P on In's site next to interstitial H in zinc-blende InP (F-43m) (charge +1) was studied in r2SCAN (remark: such values missed their lab check, which had only other elements; one k-point can split like atoms by about 0.3 eV), where its initial-state chemical shift of the phosphorus 2p binding energy for one atom 0.9 Å from the centre of the defect, referenced to the perfect lattice equals 0.17 eV, its initial-state chemical shift of the phosphorus 2p binding energy for one atom 2.3 Å from the centre of the defect, referenced to the perfect lattice equals 1.86 eV, its initial-state In 3d core-level binding-energy shift relative to the perfect crystal, averaged over 3 atoms 2.8 Å from the defect center equals 0.14 eV, its initial-state P 2p core-level binding-energy shift relative to the perfect crystal, averaged over 3 atoms 3.8 Å from the defect center equals 0.94 eV, its initial-state P 2p core-level binding-energy shift relative to the perfect crystal, averaged over 3 atoms 4.5 Å from the defect center equals 0.10 eV and its initial-state In 3d core-level binding-energy shift relative to the perfect crystal, averaged over 5 atoms 4.7 Å from the defect center equals 0.43 eV.